Compound	Space group	System	Theory	Remark	Result
CdSnZn2Te4 (cadmium tin zinc telluride)	I-4, no. 82	+1.5% uniaxial strain along [001]	GW (G0W0 from HSE06)	-	calculated bandgap 1.24 eV
magnesium metasilicate (MgSiO3)	R32, no. 155	-	LMBJ	-	electron band mass 0.44 m_e
Ga2AlSbTe3	Cm, no. 8	on the lattice of Ga2AlAsTe3	DFT (PBEsol)	-	calculated minimum direct band gap 0.272 eV
SrCd3C4N8	R-3m, no. 166	-	WC	doubtful: it includes the strain energy of another functional's geometry	E_form -0.21 eV/atom
Ti-Ir-Rh-Pt compound TiIrRhPt	Pmmm, no. 47	+3% uniaxial strain along [100]	PET-OMAD-S (machine-learned potential)	-	atomic volume 14.3 Å^3/atom
Pb3S2Se	C2/c, no. 15	-1.6% biaxial strain in the (001) plane	r2SCAN meta-GGA	without LO-TO splitting	highest phonon wavenumber at q = 0 (without LO–TO splitting) 214 cm^-1
Mg-Au-Sn compound Mg4AuSn	I422, no. 97	-	PET-OMat-S (machine-learned potential)	-	G_Hill 10.78 GPa; Hill Young's modulus EH 30.13 GPa; stiffness matrix element C11 64.48 GPa; stiffness matrix element C12 54.07 GPa; stiffness matrix element C13 32.59 GPa; stiffness matrix element C33 75.91 GPa
CuPb2As3 (copper lead arsenide)	Cc, no. 9	+3% biaxial strain in the (010) plane	DFT-LDA	doubtful	E_strained − E_unstrained 13.41 meV atom⁻¹